LAK on r²SCAN geometries predicts that a Ga atom (bonded to 4 O; 3.24 Å from the defect) at an O vacancy holding one H (charge +1; as H on metal; the missing O was bonded to 1 In and 2 Ga; nearest metals Ga at 1.8 Å, Ga at 2.2 Å, In at 2.3 Å, In at 3.2 Å and Ga at 3.2 Å) in amorphous In-Ga oxide (In:Ga = 3:1) (remark: such values missed their lab check; a learned potential made the glass) has a ⁷¹Ga C_Q of 20.4 MHz.

transition-state theory on optB88-vdW//r²SCAN+rVV10 predicts that (cyclopentadienyl)trimethoxohafnium adsorbed on amorphous Al2O3 with 7.2 OH per nm² (1.11 nm² cell) (remark: not checked against measurements; one patch of a glass that a learned potential made; the slab has a lower form) has an activation energy for molecular desorption from the Arrhenius equation at 250 °C of 1.85 eV, a common logarithm of k_des in s⁻¹ for the molecularly adsorbed species leaving intact at 150 °C of 0.7, a common logarithm of k_des in s⁻¹ for the molecularly adsorbed species leaving intact at 250 °C of 4.9, a common logarithm of k_des in s⁻¹ for the molecularly adsorbed species leaving intact at 350 °C of 7.8 and a common logarithm of k_des in s⁻¹ for the molecularly adsorbed species leaving intact at 450 °C of 9.8.

r²SCAN+rVV10//rev-vdW-DF2 gives the dissociation of adsorbed CH3CH(CH3)NC(CH3)NC(CH2)CH3 into adsorbed CH3CH(CH2)NC(CH3)NC(CH2)CH3 and H on Cu(111) (remark: the same calculation in rev-vdW-DF2 missed its lab check) an intrinsic activation energy of the surface step, from the adsorbed reactant of 1.24 eV.

r²SCAN+rVV10 gives the etch step (*Si)2(*SiF)Si• + PF5(g) → (*Si)2(*SiF)SiF + PF4(g) (the dangling bond taking F from PF5) on Si(100)-(2×1), with one F on each dimer atom (1.18 nm² cell) (remark: its electronic state is in doubt) a zero-point energy correction to the transition-state energy, relative to the separated reactants of 0.01 eV.